DFT (PBEsol) predicts that a (110)-oriented surface of tetragonal NiCuAl2 (P4/mmm) (4.1 Å thick) has a mean nearest-neighbor separation of 2.463 Å, an extent of the slab's atomic coordinates along the surface normal of 2.139 Å and a shortest interatomic distance of 2.433 Å. DFT (PBE) predicts that a (11-20)-oriented surface of trigonal Al2NP (P3m1) (8.7 Å thick) has a mean nearest-neighbor separation of 1.987 Å, an extent of the slab's atomic coordinates along the surface normal of 8.069 Å and a shortest interatomic distance of 1.812 Å. DFT (PBE) gives a (10-10)-oriented surface of trigonal Cd6Te5Se (P31m) (6.9 Å thick) a mean nearest-neighbor separation of 2.772 Å, an extent of the slab's atomic coordinates along the surface normal of 4.987 Å and a shortest interatomic distance of 2.697 Å. PBE+D3(BJ) predicts that a sheet of trigonal HfZrTiSe6 (P312) (layer number N = 1) has a mean nearest-neighbor separation of 2.603 Å, a height difference Δz between the highest and lowest atoms of 3.162 Å and a lattice constant a of 6.342 Å. DFT (PBEsol) predicts that a (11-20)-oriented surface of rhombohedral Li2Si (R-3m) (8.6 Å thick) has a mean nearest-neighbor separation of 2.469 Å, an extent of the slab's atomic coordinates along the surface normal of 6.393 Å and a shortest interatomic distance of 2.234 Å. PBE+D3(BJ) gives a sheet of rhombohedral ordered In0.5Ga0.5S (R3m) (layer count 4) a mean nearest-neighbor separation of 2.442 Å, a height difference Δz between the highest and lowest atoms of 28.62 Å and an avg. interlayer spacing of 7.894 Å. r2SCAN meta-GGA predicts that a (100)-oriented surface of tetragonal CaPd2As2 (I4/mmm) (8.6 Å thick) has a mean nearest-neighbor separation of 2.579 Å, an extent of the slab's atomic coordinates along the surface normal of 6.939 Å and a shortest interatomic distance of 2.436 Å. DFT-LDA predicts that a (001)-oriented surface of α-cristobalite SiO2 (P4_12_12) (10.3 Å thick) has a mean nearest-neighbor separation of 1.590 Å, an extent of the slab's atomic coordinates along the surface normal of 9.169 Å and a shortest interatomic distance of 1.519 Å. DFT (PBEsol) predicts that a (001)-oriented surface of orthorhombic HfTa2Si6 (C222) (6.6 Å thick) has a mean nearest-neighbor separation of 2.582 Å, an extent of the slab's atomic coordinates along the surface normal of 4.543 Å and a shortest interatomic distance of 2.540 Å. DFT (PBEsol) gives a (11-20)-oriented surface of trigonal MnFeNi (P3m1) (6.1 Å thick) (remark: doubtful) a mean nearest-neighbor separation of 2.286 Å, an extent of the slab's atomic coordinates along the surface normal of 4.724 Å and a shortest interatomic distance of 2.236 Å. DFT (PBE) predicts that a (010)-oriented surface of orthorhombic CoCuGeSi (Pmn2_1) (16.9 Å thick) has a mean nearest-neighbor separation of 2.338 Å, an extent of the slab's atomic coordinates along the surface normal of 16.18 Å and a shortest interatomic distance of 2.254 Å. r2SCAN+rVV10 gives a sheet of rhombohedral SnHfO3 (R-3) (layer count 2) a mean nearest-neighbor separation of 2.087 Å, a height difference Δz between the highest and lowest atoms of 11.24 Å and an avg. interlayer spacing of 6.830 Å. DFT (PBE) predicts that a (110)-oriented surface of orthorhombic ordered Zr0.5Ti0.5Si2 (F222) (4.3 Å thick) has a mean nearest-neighbor separation of 2.479 Å, an extent of the slab's atomic coordinates along the surface normal of 3.062 Å and a shortest interatomic distance of 2.403 Å. DFT (PBE) gives a (100)-oriented surface of tetragonal Co3Ag (I4/mmm) (3.7 Å thick) a mean nearest-neighbor separation of 2.455 Å, an extent of the slab's atomic coordinates along the surface normal of 3.184 Å and a shortest interatomic distance of 2.391 Å. DFT-LDA gives a (110)-oriented surface of monoclinic CsSc3Au2Te6 (C2/m) (8.0 Å thick) a mean nearest-neighbor separation of 2.781 Å, an extent of the slab's atomic coordinates along the surface normal of 8.227 Å and a shortest interatomic distance of 2.576 Å. DFT (PBEsol) predicts that a (100)-oriented surface of monoclinic Ta5MoC6 (C2/m) (14.1 Å thick) has a mean nearest-neighbor separation of 2.159 Å, an extent of the slab's atomic coordinates along the surface normal of 12.71 Å and a shortest interatomic distance of 2.080 Å. DFT (PBEsol) gives a (110)-oriented surface of β1-NiZn (7.5 Å thick) a mean nearest-neighbor separation of 2.447 Å, an extent of the slab's atomic coordinates along the surface normal of 5.826 Å and a shortest interatomic distance of 2.408 Å. DFT (PBE) gives the (10-10) surface of ZrTi2N3 (P-3m1) (10.7 Å film) a mean nearest-neighbor separation of 2.060 Å, an extent of the slab's atomic coordinates along the surface normal of 9.492 Å and a shortest interatomic distance of 1.951 Å. DFT (PBEsol) gives a (010)-oriented surface of monoclinic TiO (6.2 Å thick) a mean nearest-neighbor separation of 1.995 Å, an extent of the slab's atomic coordinates along the surface normal of 4.612 Å and a shortest interatomic distance of 1.943 Å. DFT-LDA predicts that the (110) surface of Na3Pb2 (C2/m) (15.2 Å film) has a mean nearest-neighbor separation of 3.197 Å, an extent of the slab's atomic coordinates along the surface normal of 13.86 Å and a shortest interatomic distance of 3.131 Å. DFT (PBE) gives the (010) surface of Ba3Al2Si2 (Immm) (5.1 Å film) a mean nearest-neighbor separation of 2.825 Å, an extent of the slab's atomic coordinates along the surface normal of 4.773 Å and a shortest interatomic distance of 2.518 Å. DFT (PBE) gives a (110)-oriented surface of tetragonal Zr2OsCu (P4/mmm) (6.9 Å thick) a mean nearest-neighbor separation of 2.748 Å, an extent of the slab's atomic coordinates along the surface normal of 4.707 Å and a shortest interatomic distance of 2.694 Å. DFT-LDA gives a (001)-oriented surface of monoclinic Be3Cu (C2/m) (19.3 Å thick) a mean nearest-neighbor separation of 2.177 Å, an extent of the slab's atomic coordinates along the surface normal of 18.13 Å and a shortest interatomic distance of 2.107 Å. DFT (PBE) predicts that a (111)-oriented surface of cubic FeSi2 (Fm-3m) (12.4 Å thick) has a mean nearest-neighbor separation of 2.298 Å, an extent of the slab's atomic coordinates along the surface normal of 10.50 Å and a shortest interatomic distance of 2.283 Å.